DFT results

compound & symmetry & system & theory & remark & result \\
\hline
(1 0 0)-oriented TaAs surface & I4$_1$md, tetragonal & 6.9 Å slab & PET-OMat-S+D3(BJ) (machine-learned potential) & - & E$_{surf}$ 2.88 J/m2 \\
Al$_3$InAsSb$_3$ & R3m, rhombohedral & - & rev-vdW-DF2 & doubtful: it includes the strain energy of another functional's geometry & ΔE$_f$ -0.21 eV atom⁻¹ \\
MgZnSi$_2$O$_6$ & R3, rhombohedral & - & r2SCAN & - & computed E$_{gap}$ 5.46 eV \\
Zr4Al2CN & P-3m1 & neutral Zr vacancy (next to 3 C), 32-atom cell & PBEsol & - & mean outward displacement of first-shell atoms from the defect site 0.119 Å; maximum change in position of a host atom 0.120 Å \\